Simulation summary

Crystal  Symmetry  System  Method  Remark  Result
rhombohedral Bi2FeInO6  No. 146  -  r2SCAN  -  net magnetization 0.50 μB/atom
cubic PtAu  No. 227  -  PBE  doubtful: it includes the strain energy of another functional's geometry  formation energy per atom 0.04 eV/atom
trigonal Zn3S2Se  No. 156  -  r2SCAN  -  directionally averaged hole effective mass (harmonic mean) 0.415 m₀
rhombohedral GeSi9  No. 160  +1.5% (0001) biaxial strain  SevenNet-0 (machine-learned potential)  -  volume 21.1 Å3/atom